First-principles data

Ca-Au-Ga compound Ca2AuGa12 in P4/mmm by DFT-r2SCAN -> lightness (L*) 82, CIE a* -1, b* coordinate in CIELAB colour space -3, chroma (C*_ab) 3
titanium carbide (Ti6C5) in C2/m by DFT-r2SCAN -> lightness (L*) 74, CIE a* -1, b* coordinate in CIELAB colour space 2, chroma (C*_ab) 2
Mg3Ni4Ga in I4/mmm by DFT-r2SCAN -> lightness (L*) 77, CIE a* 4, b* coordinate in CIELAB colour space 10, chroma (C*_ab) 11
La4P2SeCl in P2/m by r²SCAN+rVV10 -> lightness (L*) 41, CIE a* -2, b* coordinate in CIELAB colour space -20, chroma (C*_ab) 20